Calculated properties

| crystal | space group | method | effective LO phonon energy ħω_LO [meV] |
|---|---|---|---|
| ordered GeSe0.5S0.5 | Pmc2_1, No. 26 | r2SCAN+rVV10 and r2SCAN | 29 |
| orthorhombic distrontium germanide | Pnma, No. 62 | DFT-r2SCAN | 17 |
| Ba2AgO2F | R-3m, No. 166 | DFT-r2SCAN | 36 |
| SrCaAs2 | P-62m | r2SCAN+rVV10 and r2SCAN | 26 |
| ZnGa2Te3S | P1 | r2SCAN+rVV10 and r2SCAN | 28 |
| lithium nitride hydride (Li4NH) | I4_1/a, No. 88 | DFT-r2SCAN | 80 |
| lead(II) sulfide (PbS) | I4/mmm, No. 139 | r2SCAN+rVV10 and r2SCAN | 25 |
| neodymium(III) oxide (Nd2O3) | P-3m1, No. 164 | DFT-r2SCAN | 63 |
| W2MoTe2Se4 | P3m1, No. 156 | r2SCAN+rVV10 and r2SCAN | 31 |
| SrLaCuSe2S | Cmcm, No. 63 | r2SCAN+rVV10 and r2SCAN | 26 |
| SrCaMgBi2 | Cmc21 | r2SCAN+rVV10 and r2SCAN | 17 |
| BaZr4(AsO4)6 | R-3, No. 148 | DFT-r2SCAN | 53 |
| rocksalt calcium selenide | - | r2SCAN+rVV10 and r2SCAN | 33 |
| RbLuO2 | R-3m, No. 166 | DFT-r2SCAN | 59 |
| NaDyS2 | R-3m, No. 166 | DFT-r2SCAN | 38 |
| BaAg2TiS4 | I222, No. 23 | DFT-r2SCAN | 21 |
| HfGeS3 | Pnma, No. 62 | r2SCAN+rVV10 and r2SCAN | 31 |
| LaCuOSe | P4/nmm | DFT-r2SCAN | 36 |
| Er3CuGeS7 | P6_3, No. 173 | DFT-r2SCAN | 32 |
| C12H6N2O4Pb | Pmn21 | r2SCAN+rVV10 and r2SCAN | 25 |
| LaSb5O12 | R-3m, No. 166 | DFT-r2SCAN | 58 |
| K2ZnSb(SH)S3 | P-1, No. 2 | DFT-r2SCAN | 27 |
| half-Heusler HfIrSb | - | DFT-r2SCAN | 25 |
| BaAg2SiSe2S2 | C2, No. 5 | r2SCAN+rVV10 and r2SCAN | 20 |
| AgMg2InS4 | Cm, No. 8 | DFT-r2SCAN | 35 |
| SbPS | P1, No. 1 | r2SCAN+rVV10 and r2SCAN | 27 |
| SiTe2 | I-42d | r2SCAN+rVV10 and r2SCAN | 25 |
| ordered BeSn0.5Ge0.5P2 | I-4, No. 82 | DFT-r2SCAN | 44 |
| ZnInON | Pmc2_1, No. 26 | DFT-r2SCAN | 61 |
| RbSmTe2 | R-3m, No. 166 | r2SCAN+rVV10 and r2SCAN | 19 |
| Ba3Zr2TiO9 | P-3m1, No. 164 | DFT-r2SCAN | 76 |
| K2CuAs | Cmcm, No. 63 | r2SCAN+rVV10 and r2SCAN | 18 |